r2SCAN+rVV10 gives Sn3S4 (C2/m) a formation energy of a surface S vacancy of 0.96 eV.